Simulation summary

compound & case & functional & remark & lower limit of log10 of the uptake rate on Mo(110) over that on SiO2 (400 °C) & lower limit of log10 of the uptake rate on Mo(110) over that on SiO2 (550 °C) & upper limit of log10 of the uptake rate on Mo(110) over that on SiO2 (400 °C) & upper limit of log10 of the uptake rate on Mo(110) over that on SiO2 (550 °C) \\
\hline
Mo(110) (clean) vs. a-SiO$_{2}$ (4.1 OH nm⁻²) & initial uptake of MoCl5 after the inhibitor pentanenitrile (100 Pa; a full layer wherever it stays), precursor at 10 Pa & transition-state theory on optB88-vdW//r2SCAN+rVV10 (no better than guessing on published processes) & r2SCAN+rVV10 missed its lab check on sticking probabilities; first steps on ideal surfaces, not a film's selectivity; one patch of a glass that a learned potential made; the limits are for a further step that takes 1 s or no time; the slab has a lower form; this approach missed its lab check on selectivity; uptake on Mo(110) may be too high; uptake on SiO2 may be too low & -1.7 & -4.0 & 0.4 & 1.0 \\